Computed values

Task: estimate the r2SCAN meta-GGA result for Mo3Mn3C (Fd-3m).
Answer: E_form -0.05 eV atom⁻¹

Q: What does Boltzmann equation in r²SCAN give for NaCs₂PO₄ (No. 11) (temperature: 300)?
A: The r2SCAN direction-averaged lattice thermal conductivity κL at 300 K is 1.01 W/m·K.

Task: estimate the r²SCAN+rVV10 result for KBr₃ (No. 58).
Answer: V/N 33.4 Å³/atom

Task: estimate the r²SCAN+rVV10 result for SnBa₂ (No. 62).
Answer: maximum eigenvalue of the hole effective-mass tensor 1.32 mₑ, splitting between the top two valence bands at the VBM 0.23 eV, minimum energy separation to the next conduction band for states near the CBM 0.50 eV, minimum energy spacing between the highest and second-highest valence bands near the band edge 0.06 eV, averaged effective mass of the heavier carrier type (electron or hole) 0.39 mₑ and contrast between electron and hole directions 3.2

Task: estimate the r2SCAN meta-GGA result for NbH3 (Pm-3n).
Answer: density 6.35 g/cm3, energy relative to the most stable decomposition products 232 meV/atom and DOS at the Fermi level 0.38 per eV per atom

Q: What does r2SCAN meta-GGA give for Tm2AlGe3 (Pnma)?
A: The average screening-induced shift of the aluminum 2p3/2 level is 0.10 eV.

Task: estimate the phonons alone in r²SCAN, at 300 K result for D022 ZrAl3 (I4/mmm).
Answer: electron λ_mfp (300 K, r2SCAN) 14.9 nm

Q: What does r²SCAN+rVV10 give for CrSBr (No. 131)?
A: The maximum eigenvalue of the hole effective-mass tensor is 2.57 mₑ, the splitting between the top two valence bands at the VBM is 0.33 eV, the minimum energy separation to the next conduction band for states near the CBM is 0.17 eV and the minimum energy spacing between the highest and second-highest valence bands near the band edge is 0.21 eV.

Task: estimate the r²SCAN+rVV10 result for CrAsTe (No. 31).
Answer: V/N 22.0 Å³/atom

Q: What does vdW-DF3-opt2 give for MoN₂H₂ (No. 160)?
A: The magnetization M is 0.00 μB/atom.

Q: What does r²SCAN+rVV10 give for Mo₆HoSe₈ (No. 148)?
A: The density is 7.55 g/cm3, the energy relative to the most stable decomposition products is 16 meV/atom and the DOS at the Fermi level is 0.47 per eV per atom.

Task: estimate the r²SCAN+rVV10 result for In3AlSe6 (Cm).
Answer: magnetization M 0.00 μB/atom

Q: What does r2SCAN meta-GGA give for NaC₄N₃ (No. 167)?
A: The V/N is 14.0 Å³/atom.

Task: estimate the r2SCAN meta-GGA result for In₃Rh₄Sc (No. 229).
Answer: electron-phonon resistivity at 300 K 17.0 uOhm cm

Task: estimate the r2SCAN meta-GGA result for LaAgOTe (No. 129).
Answer: magnetization M 0.00 μB/atom

Task: estimate the r2SCAN meta-GGA result for Sr2TaTcO6 (Fm-3m).
Answer: magnetization M 0.20 μB/atom

Task: estimate the r2SCAN meta-GGA result for cubic antiperovskite Mg₃AsN.
Answer: V/N 14.9 Å³/atom

Q: What does r2SCAN meta-GGA give for Ir₂La₂GeAs (No. 44)?
A: The E_form is -1.05 eV atom⁻¹.

Task: estimate the r2SCAN meta-GGA result for TiNF (No. 57).
Answer: calculated lowest direct bandgap 1.60 eV

Q: What does r2SCAN meta-GGA give for AlGaH₆ (No. 148)?
A: The density is 2.50 g/cm3, the energy relative to the most stable decomposition products is 125 meV/atom and the E_coh per atom is 2.46 eV atom⁻¹.

Task: estimate the r²SCAN with independent particles and HSE06's gap result for Li2B2S5 (Cmcm).
Answer: ε∞ (IPA) 4.19, νd 18.0, spread of the absorption onset energy E_onset between polarisations 0.03 eV and abs. coeff. (589 nm) 0.00 per μm

Q: What does r2SCAN meta-GGA give for Tc₂ThSi₂ (No. 139)?
A: The Allen-Dynes logarithmic average frequency ωln calculated with the r2SCAN functional is 12.7 meV, the clean-limit London penetration depth (r2SCAN) is 58 nm, the ξ0 (clean limit, r2SCAN) is 65 nm, the r2SCAN superconducting gap anisotropy on the Fermi surface is 69 % and the electron–phonon coupling constant times mean square phonon energy in r2SCAN is 273 meV².

Task: estimate the r²SCAN+rVV10 result for KOH·H2O (Cm).
Answer: E_form -1.33 eV atom⁻¹
Experimentally, KOH(H2O) (phase not stated) has a formation enthalpy of -179 kcal/mol (298.15 K).

Q: What does a relaxation time of 10 fs in r²SCAN with spin-orbit coupling give for 1T-SnSe₂?
A: The power factor S²σ at optimal electron doping at 600 K for a relaxation time of 10 fs is 42.2 μW/(cm K²) and the peak thermoelectric power factor (PF) for holes at 600 K with a constant relaxation time of 10 fs is 51.4 μW/(cm K²).